DFT results

crystal & symmetry & case & lab value & functional & remark & result \\
\hline
3R-molybdenum disulfide & - & two-dimensional structure, N = 5 layers & - & PBE+D3(BJ) & - & energy of cleavage 0.55 J/m2 \\
Be$_{2}$YNbSiGe & #156 & antimony incorporated on the silicon sublattice (Sb$_\text{Si}$), 25% Sb substitution & - & PBE & - & average DOS within approximately ±0.4 eV of the Fermi level 0.286 states/eV per atom \\
rock-salt tantalum carbide (001) surface & - & 8.9 Å thick layer & - & PBEsol & - & mean nearest-neighbour distance 2.127 angstrom; slab thickness between the outermost nuclei 6.766 angstrom; shortest interatomic distance 2.040 angstrom \\
ZrTi$_{4}$N$_{5}$ & #166 & boron incorporated on the nitrogen sublattice (B$_\text{N}$) (site 1 of 3), 1/20 substitution & - & r2SCAN & - & average DOS within approximately ±0.4 eV of the Fermi level 0.378 states/eV per atom \\
TiNbMo$_{2}$ (010) surface & #44 & 4.4 Å thick layer & - & LDA & - & workfunction 4.16 eV \\
Mg5ZnO6 & P-4m2 & - & - & rigid-ion Morse (force field) & - & MgO–ZnO mixing energy (Pm$\bar{3}$n endmembers as reference) 0.188 meV/atom \\
BaGe5 & Imma & (110) surface, 4.2 Å film & - & PBEsol & - & average DOS within approximately ±0.2 eV of the Fermi level 0.285 states/eV per atom \\
TiMoC & P3m1 & - & - & PBE & - & unit cell dimension a 3.015 angstrom; cell parameter along the c axis 4.822 angstrom; calculated density 6.817 g/cm3; mean nearest-neighbour distance 2.119 angstrom; shortest interatomic distance 2.115 angstrom \\
Si$_{2}$CGe (100) surface & #31 & 12.4 Å thick layer & - & SevenNet-0 (machine-learned potential) & - & γ$_{surf}$ 0.91 J/m2 \\
TaWO$_{4}$ (100) surface & #65 & 7.0 Å thick layer & - & PBE & doubtful: it includes the strain energy of another functional's geometry & γ$_{surf}$ 1.32 J/m2 \\
As$_{4}$P & #8 & antimony incorporated on the arsenic sublattice (Sb$_\text{As}$) (site 3 of 8), 1/24 substitution & - & LDA & - & average DOS within approximately ±0.4 eV of the Fermi level 0.151 states/eV per atom \\
Ta$_{2}$NbVO$_{10}$ & #6 & - & - & revPBE & doubtful & electron band mass 1.58 m_0 \\
InAlS3 & R3c & - & - & PET-OMat-S (machine-learned potential) & - & E$_{form}$ -0.74 eV/atom \\
2H beta-gallium selenide & - & two-dimensional structure, N = 3 layers & GaSe (phase not stated): ionisation energy = 5.4 eV & PBE+D3(BJ) & - & E$_{vac}$ − E$_{VBM}$ 5.30 eV \\
RuAl2 & I4/mmm & (110) surface, 17.7 Å film & - & PBEsol & - & mean nearest-neighbour distance 2.551 angstrom; slab thickness between the outermost nuclei 15.55 angstrom; shortest interatomic distance 2.493 angstrom \\
lithium nitride hydride & #88 & silicon incorporated on the nitrogen sublattice (Si$_\text{N}$), 1/10 substitution & - & r2SCAN & - & unit cell dimension a 4.911 angstrom; cell parameter along the c axis 10.07 angstrom; average of the 8 shortest interatomic distances from the doping site 2.440 angstrom; per-atom volume change ΔV/V$_{0}$ 5.791 % \\